When Ra2MgUO6 (Fm-3m) is calculated with HSE, the calculated band gap is 3.82 eV.

When ScMo (Imma) is calculated with r²SCAN, the calculated band gap is 0.00 eV.

We ran HSE on antifluorite sodium polonide and found that its calculated band gap is 1.99 eV.

When CsRbGeSe₂S (C2/m) is calculated with HSE, the calculated band gap is 2.62 eV.